hexagonal LaZnCd (space group P6₃/mmc, No. 194); PET-OMat-S (machine-learned potential) (remark: doubtful: the cell and its end members may not have kept one structure); mixing energy relative to LaCd₂ and LaZn₂ in the P6/mmm structure: 23.15 meV per atom
tetragonal CdO (space group I4/m, No. 87), +3.6% [100] uniaxial strain; HSE06; calculated E_gap: 1.54 eV [expt.: unstrained CdO (Fm-3m): optical gap 2.1 eV (mostly optical data, may exceed electronic gap)]
orthorhombic TaAu (space group Cmme, No. 67), at 20 GPa; WC; density of states within about 0.2 eV of the Fermi energy: 0.643 states/eV per atom; mean Fermi speed: 5.183 10⁵ m/s
Mg2SiO4 (space group Cmc21); MACE-MPA-0+D3(BJ) (machine-learned potential); ΔH_f: -2.88 eV/atom [expt.: Mg2SiO4 (olivine, Pnma): formation enthalpy -2170.4 kJ/mol (298.15 K)]